Computed values

| formula | space group | functional | remark | formation energy [eV per atom] |
|---|---|---|---|---|
| Ir4CuAuZn6 | C2/m | HSE06 | - | -0.27 |
| orthorhombic ordered V2NbMo0.5W0.5Te8 | Amm2 | r2SCAN+rVV10 | - | -0.38 |
| tetragonal Mg3WRh4 | I4/mmm | r2SCAN+D3(BJ)-ATM | doubtful: it includes the strain energy of another functional's geometry | -0.47 |
| LaNiAu2 | Cmcm | HSE06 | doubtful: it includes the strain energy of another functional's geometry | -0.60 |
| monoclinic ordered CsKSn0.5Ge0.5F6 | C2 | PBEsol | - | -2.79 |
| tetragonal Mn3Au4 | I4/mmm | r2SCAN | not the ground state | -0.26 |
| hexagonal Mg2NiAl3 | P63/mmc | revTPSS | - | -0.22 |
| tetragonal AgTaN2 | I-42d | PET-OMAD-S (machine-learned potential) | - | -0.47 |
| rhombohedral SrLa2ZrO6 | R3 | SevenNet-l3i5 (machine-learned potential) | - | -3.30 |
| Sr6Al3GaAs8 | P1 | PET-OMAD-S+D3(BJ) (machine-learned potential) | - | -0.95 |
| rhombohedral V6WO12 | R-3 | r2SCAN+rVV10 | doubtful: it includes the strain energy of another functional's geometry | -2.59 |
| cubic Sr7PbO8 | Fm-3m | r2SCAN+rVV10 | - | -2.84 |